| formula | space group | case | method | defect formation energy [eV] |
|---|---|---|---|---|
| Sc6ZnBi2 | P-62m | neutral Zn-on-Bi antisite, 27-atom cell, from the pure elements | DFT-PBEsol | 1.7 |
| Ag3BrI2 | Cm | neutral Br vacancy, 30-atom cell, from the pure elements | DFT (r2SCAN) | 2.9 |